a-InGaZnO4 (cooling rate 3 K/ps), O atom (bonded to 1 In, 2 Ga and 1 Zn; 2.54 Å from the defect) at an O vacancy holding two H (charge 0; as two H on metals; the missing O was bonded to 3 In and 1 Zn; nearest metals Zn at 1.9 Å, In at 2.2 Å, In at 2.2 Å, In at 2.3 Å and Ga at 3.1 Å)
functional: LAK on r2SCAN geometries
remark: such values missed their lab check; a learned potential made the glass
NQCC C_Q for ¹⁷O: 2.87 MHz

amorphous GaZnO_x (Ga/Zn = 5/1), O atom (bonded to 4 Ga at 1.91 to 2.16 Å), pristine structure from quench run 1
functional: r²SCAN
remark: such values missed their lab check; a learned potential made the glass
NQCC C_Q for ¹⁷O: -2.69 MHz
EFG asymmetry parameter η: 0.70